Computed values

HSE12s predicts that a (001) slab of MgLa2 (No. 63) (14.3 Å thick film) (remark: doubtful: the cells may differ in a second way, such as a distortion that only some of them made, so their differences needn't come from the stated change) has a work function φ of 3.08 eV.
r²SCAN predicts that the (100) surface of Sr2Pd2Al (Fdd2) (7.7 Å film) has a work function φ of 2.94 eV.
r2SCAN+SOC gives a (100) slab of SrMg2AuGa (No. 107) (8.9 Å thick film) a work function φ of 3.41 eV.
WC predicts that a (100) slab of NiCu3 (No. 139) (3.6 Å thick film) has a work function φ of 4.88 eV.
In experiments on Se (phase not stated), the work function is 5.9 eV (clean surface in vacuum). LDA predicts that the (111) surface of Se (Pm-3m) (6.4 Å film) has a work function φ of 5.11 eV.
r²SCAN predicts that a (11-20) slab of Sc4Ag2ZnGa (No. 166) (4.7 Å thick film) has a work function φ of 3.78 eV.
HSE predicts that a (10-10) slab of Ba2Pt2Al (No. 166) (7.5 Å thick film) has a work function φ of 2.81 eV.
HSE predicts that a (11-20) slab of Fe2Co2Ni (No. 160) (4.9 Å thick film) has a work function φ of 4.00 eV.